Q: What does GGA-PBEsol give for the S_O defect (next to 3 Ni) in nickel zinc oxide (Ni3ZnO7) in R-3 (1 in 28)?
A: The energy of substitution is 1.15 eV.

Task: estimate the r²SCAN result for P substituting for N in chalcopyrite ZnSnN2 in I-42d (1 in 16).
Answer: energy of substitution 0.93 eV

Q: What does AM05 give for In substituting for Zn (next to 4 Ag and 8 Zn) in Ag4Zn5 in I4/mmm (1 in 15) (remark: doubtful: it includes the strain energy of another functional's geometry)?
A: The energy of substitution is 0.51 eV.

Q: What does r²SCAN+D3(BJ) give for the Be_Al defect (site 4 of 5) in Al5Ga3P2As6 in R3m (1 in 15)?
A: The energy of substitution is 1.38 eV.

Task: estimate the r²SCAN+rVV10 result for the Nb_Sc defect (14-fold site) in Mg-Sc compound Mg5Sc3 in Cmmm (1 in 12) (remark: doubtful: it includes the strain energy of another functional's geometry).
Answer: energy of substitution 1.34 eV

Q: What does GGA-PBEsol give for the Ti_V defect in A15 SnV3 in Pm-3n (1 in 24)?
A: The energy of substitution is -0.14 eV.

Q: What does TM give for Pd substituting for Ag in Au2AgSn in P4/mmm (1 in 8) (remark: doubtful: it includes the strain energy of another functional's geometry)?
A: The energy of substitution is -0.50 eV.

Task: estimate the vdW-DF-C09 result for the Ca_Ba defect in Ba-Ir-Pt compound Ba6IrPt2 in R-3 (1 in 24) (remark: doubtful: it includes the strain energy of another functional's geometry).
Answer: energy of substitution -0.13 eV

Task: estimate the GGA-PBEsol result for the Ga_Si defect in lanthanum palladium aluminum silicide (LaPd2Al4Si) in P4/nmm (1 in 4).
Answer: energy of substitution 0.40 eV

Q: What does vdW-DF3-opt1 give for the Bi_Si defect (next to 1 Ir, 4 Ni and 4 Pd) in iridium palladium nickel silicide (IrPdNi2Si2) in P4mm (1 in 8) (remark: doubtful: it includes the strain energy of another functional's geometry)?
A: The energy of substitution is 2.95 eV.

Q: What does r²SCAN+D4 give for the Si_P defect in Ga6N3P2As in C222 (1 in 4) (remark: doubtful: it includes the strain energy of another functional's geometry)?
A: The energy of substitution is 2.40 eV.

Q: What does r²SCAN give for the P_S defect in Zn3MgSTe3 in Amm2 (1 in 4)?
A: The energy of substitution is 1.73 eV.

Task: estimate the mBEEF result for Al substituting for Si (site 5 of 5) in Ti3Si5C8 in Cm (1 in 10) (remark: doubtful: it includes the strain energy of another functional's geometry).
Answer: energy of substitution 1.39 eV

Task: estimate the MACE-MPA-0 (machine-learned potential) result for the Sb_As defect (next to 1 Al, 1 Ga and 2 In) in indium gallium aluminum arsenide (InGaAlAs3) in C2 (1 in 18).
Answer: energy of substitution 0.57 eV

Q: What does PET-OMat-S (machine-learned potential) give for Cr substituting for Mo in MoFe2Al in Fm-3m (1 in 8) (remark: not the ground state)?
A: The energy of substitution is 0.03 eV.

Task: estimate the PET-OMat-S (machine-learned potential) result for the P_Se defect in Sc4As3Se in Pm-3m (1 in 4).
Answer: energy of substitution 0.21 eV

Task: estimate the HSE result for the Zn_In defect in La-Rh-Ag-In compound La3RhAg2In3 in P31m (1 in 9).
Answer: energy of substitution 0.65 eV

Q: What does r²SCAN give for Pb substituting for Ga in Ga6Ge5 in R-3c (1 in 36) (remark: doubtful)?
A: The energy of substitution is 1.13 eV.

Q: What does r²SCAN give for N substituting for O (3-fold site) in LuBiO4 in C2/c (1 in 16)?
A: The energy of substitution is 4.79 eV.

Q: What does PET-MAD-S 1.6 (machine-learned potential) give for the Sn_Mg defect in post-perovskite MgGeO3 (1 in 6)?
A: The energy of substitution is 5.90 eV.

Q: What does r²SCAN give for the Cr_Mn defect in MnNa2TeO6 in R3 (1 in 4) (remark: doubtful: the run may have ended in a false, metastable or unconverged electronic or spin state)?
A: The energy of substitution is 0.13 eV.

Q: What does MS1 give for Cd substituting for Zn in ZnC2O4 in P21/c (1 in 4) (remark: doubtful: it includes the strain energy of another functional's geometry)?
A: The energy of substitution is 0.56 eV.

Q: What does vdW-DF-cx give for Pb substituting for Zr (15-fold site) in Zr3AlS in Cmcm (1 in 18) (remark: doubtful: it includes the strain energy of another functional's geometry)?
A: The energy of substitution is 2.17 eV.

Q: What does r²SCAN give for the Re_Si defect in B2 RuSi (1 in 16)?
A: The energy of substitution is 3.46 eV.

Q: What does vdW-DF-cx give for Se substituting for Li in ferroelectric LiNbO3 in R3c (1 in 8) (remark: doubtful: it includes the strain energy of another functional's geometry)?
A: The energy of substitution is 6.40 eV.

Q: What does GGA-PBEsol give for Si substituting for As in FrRb2Ag3As2 in R-3m (1 in 8)?
A: The energy of substitution is 1.98 eV.

Q: What does r²SCAN+D3(BJ)-ATM give for the Pt_Zr defect in rock salt ZrN (1 in 27) (remark: doubtful)?
A: The energy of substitution is 5.44 eV.

Q: What does DFT-LDA give for the B_Si defect in orthorhombic MgSiN2 in Pna2_1 (1 in 8) (remark: doubtful: it includes the strain energy of another functional's geometry)?
A: The energy of substitution is 3.66 eV.

Task: estimate the r²SCAN result for Si substituting for As in Ba2CdAsBi in Cmc21 (1 in 6).
Answer: energy of substitution 2.38 eV

Task: estimate the WC result for the Sb_Rh defect in V-Rh compound VRh3 in Pm-3m (1 in 24) (remark: doubtful: it includes the strain energy of another functional's geometry).
Answer: energy of substitution 0.48 eV

Q: What does PET-OMat-S (machine-learned potential) give for Si substituting for P (site 3 of 3) in Al4NP3 in R3m (1 in 12)?
A: The energy of substitution is 2.48 eV.

Task: estimate the HSE06+D3(BJ) result for Ge substituting for Bi (site 3 of 3) in Bi3InTe6 in Cm (1 in 9) (remark: doubtful: it includes the strain energy of another functional's geometry).
Answer: energy of substitution 0.81 eV